Formula	Symmetry	Method	Result
tetragonal DyMn12	I-4m2, no. 119	r2SCAN meta-GGA	mean Bader charge (Dy) 1.53 e; mean Bader charge (Mn) -0.13 e
monoclinic Ta5Se8	C2/m, no. 12	r2SCAN meta-GGA	nearest neighbours (Ta–Se) 2.53 Å